Computed values

compound & space group & system & theory & remark & result \\
\hline
amorphous mixed oxide of indium, gallium and zinc in the atomic proportions 2:1:3 & - & O vacancy (charge +1; the missing O was bonded to 1 Ga and 3 Zn; nearest metals Ga at 1.8 Å, Zn at 1.9 Å, Zn at 2.4 Å, Zn at 2.4 Å and Zn at 3.3 Å) & HSE06 on r2SCAN geometries & not checked against measurements; a learned potential made the glass; it may ionize in a larger cell; this form is never the stable one in HSE06 & rms EPR linewidth ΔB_rms (whole pattern, In, Ga and H hyperfine structure) 39.1 mT; standard deviation σ of the entire In, Ga and H hyperfine pattern in ESR after removing the nucleus with the largest contribution 12.2 mT; participation ratio P of the spin distribution (~160-atom cell, whole cell = 1) 0.055 \\
polar dissociation of an isolated MoO2FCl molecule to MoO2F⁺ and Cl⁻ by electron impact & - & - & PBE0-D3(BJ)//ωB97X-D3(BJ) & not checked against measurements & 0 K thermochemical threshold energy 10.33 eV \\
aqueous reaction Si(OH)(CH3)2(OSi(OH)3) + H3PO4 → Si(OH)(CH3)2(OP(O)(OH)2) + Si(OH)4 & - & 1 molar in pure water, molecules treated as undissociated, explicit solvent omitted & DLPNO-CCSD(T)/CBS//B3LYP-D4 plus ωB97M-V/SMD solvation & checked against only a few measurements & reaction free energy at 25 °C 1.8 kJ mol⁻¹ \\
pseudomorphic copper on iridium (110) & - & - & RPBE & the same calculation in r2SCAN+rVV10 missed its lab check on wetting & ΔE per atom for adding monolayer 1 from unstrained bulk metal (< 0 for wetting) -0.57 eV; per-atom energy of added monolayer 2 with the unstrained bulk metal as zero -0.06 eV; per-atom energy of added monolayer 3 with the unstrained bulk metal as zero 0.07 eV; energy per unit area to cover the bare substrate with one monolayer taken from the bulk metal -0.86 J/m2; energy released per atom on forming the first monolayer from free gas-phase atoms (positive if exothermic) 3.61 eV; energy of the substrate-capped first monolayer relative to the uncapped overlayer, per film atom 0.94 eV \\
amorphous TiO2 with 4.1 OH per nm² & - & reaction [C5H5N]H* + Hf(NMe2)4 → [C5H5N]Hf(NMe2)3* + HNMe2 (Hf(NMe2)4 = tetrakis(dimethylamido)hafnium) at a full inhibitor layer of pyridine (bound by pyridine + H* → C5H6N*; 1.4 per nm²), less one molecule per cell,, 1.46 nm² cell, gas at 10 Pa & transition-state theory on HSE06-D3(BJ)//r2SCAN+rVV10 & not checked against measurements; a higher saddle may lie on the way; a product has no bond to the surface, and might desorb; from a constrained structure, not a true saddle; one patch of a glass that a learned potential made; with estimated vibrations & base-10 logarithm of the per-site net rate in s⁻¹ at 150 °C, assuming no competing reactions -1.6; base-10 logarithm of the per-site net rate in s⁻¹ at 250 °C, assuming no competing reactions 1.2; base-10 logarithm of the per-site net rate in s⁻¹ at 350 °C, assuming no competing reactions 2.6 \\
an isolated pair of neutral Mn and Sn atoms & - & lowest electronic state found & scalar-relativistic r2SCAN & - & highest occupied orbital eigenvalue εH at 0.3 Å -6.21 eV; highest occupied orbital eigenvalue εH at 0.35 Å -3.65 eV; highest occupied orbital eigenvalue εH at 0.4 Å -3.93 eV; highest occupied orbital eigenvalue εH at 0.45 Å -5.76 eV; highest occupied orbital eigenvalue εH at 0.5 Å -5.51 eV; highest occupied orbital eigenvalue εH at 0.6 Å -4.73 eV \\
adlayer of Cp on Mo/N-terminated β-Mo2N(001) & - & periodic surface cell of 1.08 square nanometres & r2SCAN+rVV10//rev-vdW-DF2 & not checked against measurements; a forced packing, past saturation; the program warned about an electronic state & mean energy of formation per adsorbate from CH4(g) and H2(g) at 5.6 per nm² 6.03 eV \\
gas-phase dissociative electron attachment e⁻ + F2 → F⁻ + F & - & parent molecule: fluorine & B2GP-PLYP-D3(BJ)//ωB97X-D3(BJ) & not checked against measurements & 0 K thermochemical threshold energy -2.03 eV \\
loss of a C atom from CCHCHC(C)C* to the Ir(211) surface, leaving CCHCHCC* + C* & - & - & optB88-vdW//rev-vdW-DF2 & the same calculation in rev-vdW-DF2 missed its lab check & ETS − EIS, with the adsorbed reactant as initial state 1.52 eV \\
first intermediate in the aqueous cleavage of the Si-Si bond of SiH(SiH3)2-SiH3 (a cluster model of silicon) by water (helped by NH3) & - & 3 further explicit waters, etchant at 1 mol/L, associative path; at this point: adduct & ωB97M-V/SMD//B3LYP-D4 & - & Si-Si WBO (bond to leaving group) 0.96; central Si atomic charge (IAO) 0.37 e; IAO atomic charge on the departing Si atom 0.33 e; WBI of the newly formed Si–O bond 0.37 \\
Al cluster (n = 4) deposited on α-cristobalite SiO2(101) with 4.9 Q³ (single) silanols per nm² & - & before reaction with the surface & HSE06+D3(BJ)//r2SCAN+rVV10 & the same calculation in r2SCAN+rVV10 missed its lab check; may include a change of the surface itself; rests on an intact structure that is metastable against reacting with the surface; the flat form isn't level & energy of the heaped or upright form less the flat-lying form -0.06 eV \\
wurtzite GaN & P63mc & Pt on Ga's site, net spin 2 μB at charge +1 and 3 μB at charge 0 & HSE06 + one-dimensional multiphonon theory & from an extrapolated curve; such values missed their lab check badly, and real capture can be far faster & σp (direct multiphonon, 300 K, q = 0) 1e-17 cm²; σp (direct multiphonon, 150 K, q = 0) 8.2e-18 cm²; σp (direct multiphonon, 450 K, q = 0) 1.4e-17 cm²; direct multiphonon rate coefficient for hole capture at T = 300 K into the defect with initial charge q = 0 1e-10 cm³/s; thermal activation energy of σp near 300 K, hole capture by the defect in charge state 0 0.02 eV \\
nitrogen-doped polar orthorhombic ZrO2 (space group Pca2_1), N on 3.12% of anion sites, compensating V_O on 1.56% of O sites & - & fully relaxed Zr32O61N2 supercell & r2SCAN+rVV10 & - & mean Born effective charge on Zr atoms 5.33 e; mean Born effective charge on O atoms -2.69 e; mean Born effective charge on N atoms -3.19 e \\
the reaction CH2C(O)O* + O* → CHC(O)O* + OH* on Mo(321) & - & - & non-spin-polarized r2SCAN+rVV10//rev-vdW-DF2 in VASP & the same calculation in rev-vdW-DF2 missed its lab check; these minima needn't be the lowest & forward Eb with the local minimum just ahead of the TS on the path as initial state 1.226 eV; ETS − E(local minimum just after the TS) 0.560 eV \\
clean (0001) surface of ruthenium & - & surface Ru atom (bonded to 9 Ru, and to Br of the adsorbate; level with the adsorbate-free surface's top heavy atom; one of 3 alike) beside adsorbed atomic Br, at a coverage of 0.99/nm² & r2SCAN on r2SCAN+rVV10 geometries & - & atoms-in-molecules (AIM) charge on Ru in the ground state 0.04 e; atoms-in-molecules (AIM) charge on Ru with the core vacancy present and its charge counted -0.24 e \\
In2O3 (space group Ia-3) with 6.25% of the In atoms replaced by Hf (1.9×10²¹ cm⁻³) & - & charge-neutral periodic doping, site bonded to 6 oxygen atoms, cell fixed to the undoped r2SCAN lattice, dopant site symmetry 2, no spin-orbit interaction & TASK on r2SCAN geometries & not checked against measurements; another form is close in energy, and other methods may prefer it & doped-to-undoped band velocity ratio at the Fermi surface, corrected for supercell band folding 0.96; spectral weight of the unfolded band at the Fermi surface 95 %; Hf-derived fraction of the band at the Fermi level EF 1.8 %; percentage contribution of the replaced atom to the undoped band at the Fermi level 3.3 % \\